Simulation summary

cleavage of the ring–SiI2 bond in cyclo[CH(SiI2)CHCHCHCH]*, giving (Cp)* and SiI2*, on the (010) face of NiSi terminated by Ni/Si (axes b < a < c)
functional: harmonic transition-state theory on r2SCAN+rVV10//rev-vdW-DF2
remark: the same calculation in rev-vdW-DF2 missed its lab check on barriers; the barrier may be far too high, as the path may not begin at the reactant's lowest pose
log10(k_rev/s⁻¹) at 300 °C, per site at unit coverages: 0.1

reaction Al(CH3CH(CH2)CH3)(CH3)* → Al(CH3)* + CH3CH(CH2)CH3* on Al-terminated D023-ZrAl3(110)
functional: harmonic transition-state theory on r2SCAN+rVV10//rev-vdW-DF2
remark: the same calculation in rev-vdW-DF2 missed its lab check on barriers; no saddle, as the path falls straight to the products
log10(k_rev/s⁻¹) at 300 °C, per site at unit coverages: 10.5

reaction Hf(NH2)Cp2Cl2* → Hf(NH2)Cp2Cl* + Cl* on Hf/N-terminated HfN(100)
functional: harmonic transition-state theory on optB88-vdW//rev-vdW-DF2
remark: the same calculation in rev-vdW-DF2 missed its lab check on barriers
log10(k_rev/s⁻¹) at 300 °C, per site at unit coverages: 1.9

surface step Rh(CO)2(ads) → Rh(CO)(ads) + CO(ads) on Al/Rh-terminated RhAl(110) with a preadsorbed Al(CH3) coverage of 5.9 nm⁻², lateral cell area: 1.01 nm²
functional: harmonic transition-state theory on r2SCAN+rVV10//rev-vdW-DF2
remark: the same calculation in rev-vdW-DF2 missed its lab check on clean surfaces' barriers; the layer rearranges into a higher form than its reference, and a lower one may exist; the saddle has no imaginary mode on a rigid slab
log10(k_rev/s⁻¹) at 300 °C, per site at unit coverages: 2.2